compound	space group	theory	result
ordered Mg0.5Zn0.5O	P3m1	PBEsol	lattice constant a 3.267 Å; lattice constant c 5.130 Å; density 4.261 g/cm³; mean distance to the nearest neighbour 1.973 Å; shortest distance from O to its first shell of neighbours 1.965 Å; longest distance from O to its first shell of neighbours 1.989 Å
InBiS2	P3m1	rev-vdW-DF2	theoretical band gap 1.05 eV